Computed values

compound & symmetry & theory & remark & Ti$_{3}$Cr$_{2}$N$_{5}$–Ti$_{3}$Zr$_{2}$N$_{5}$ mixing energy (C2/m endmembers as reference) [meV per atom] \\
\hline
monoclinic titanium zirconium chromium nitride (Ti$_{3}$ZrCrN$_{5}$) & Cm & WC & doubtful: it includes the strain energy of another functional's geometry & 27.13 \\